Computed values

A surface O atom (bonded to Si, and to Si of the adsorbate; accepting an H bond from O; 1.1 Å below the adsorbate-free surface's top heavy atom) beside reacted SiCl2 (inserted into a surface Si-O bond) on a-SiO₂ with OH coverage of 4.1 nm⁻² (surface concentration Γ = 0.69 nm⁻²) was studied in r²SCAN ΔSCF on r²SCAN+rVV10 geometries (remark: its lab check passed, but had no case like this; one small patch, and a learned potential made the glass; the surface is metastable, as it has a lower form; other products may be lower), where its O 1s core ionization energy (relative to the vacuum level of the surface with no adsorbate, calibrated using one experimental peak) equals 538.34 eV, its binding energy offset of the oxygen 1s photoemission peak from the substrate's own peak equals 0.14 eV, its initial-state component of the O 1s binding energy shift with respect to the substrate line equals 0.35 eV and its relaxation contribution to the O 1s chemical shift with respect to the substrate peak equals -0.21 eV.
A surface O atom (bonded to H and Hf, and to Ru of the adsorbate; accepting an H bond from O; 0.1 Å above the adsorbate-free surface's top heavy atom) beside intact adsorbed RuO4 on hydroxylated monoclinic HfO₂(-111) surface (2.3 terminal OH/nm², 2.3 bridging OH/nm²) (surface concentration Γ = 0.76 nm⁻²) was studied in HSE06 ΔSCF on r²SCAN+rVV10 geometries (remark: its lab check passed, but had no case like this), where its O 1s core ionization energy (relative to the vacuum level of the surface with no adsorbate, calibrated using one experimental peak) equals 536.65 eV and its binding energy offset of the oxygen 1s photoemission peak from the substrate's own peak equals 1.46 eV.
Within HSE06 ΔSCF on r²SCAN+rVV10 geometries, a surface O atom (bonded to 2 Al; 4.2 Å below the adsorbate-free surface's top heavy atom) beside intact adsorbed ZrCl4 on amorphous Al₂O₃ with a surface fluorine density of 7.2 nm⁻² (surface concentration Γ = 0.90 nm⁻²) (remark: its lab check passed, but had no case like this; one small patch, and a learned potential made the glass; the surface is metastable, as it has a lower form; a bond of the surface opens) is found to have an O 1s core ionization energy (relative to the vacuum level of the surface with no adsorbate, calibrated using one experimental peak) of 537.24 eV and a binding energy offset of the oxygen 1s photoemission peak from the substrate's own peak of -0.48 eV.